[r2SCAN-D4//ωB97X-D3(BJ)] gas-phase dissociative ionization e⁻ + Mn(OH)(Me-amd) → Mn(Me-amd)⁺ + OH + 2 e⁻, Me-amd: N,N'-dimethylacetamidinato (remark: not checked against measurements): thermochemical threshold energy at 0 K = 10.32 eV
[B2GP-PLYP-D3(BJ)//ωB97X-D3(BJ)] the gas-phase ion-pair formation e⁻ + W(CO)5(NMe3) → W(CO)4(NMe3)⁻ + CO⁺ + e⁻ (remark: not checked against measurements): thermochemical threshold energy at 0 K = 14.65 eV
[B2GP-PLYP-D3(BJ)//ωB97X-D3(BJ)] the gas-phase dissociative electron attachment e⁻ + LaCl2(OtBu) → LaCl2 + OtBu⁻ (remark: not checked against measurements): thermochemical threshold energy at 0 K = 3.29 eV
[PBE0-D3(BJ)//ωB97X-D3(BJ)] the gas-phase dissociative electron attachment e⁻ + Si(OMe)3(dmae) → Si(OMe)2(dmae) + OCH3⁻, dmae: 2-dimethylaminoethoxo (remark: not checked against measurements): thermochemical threshold energy at 0 K = 3.44 eV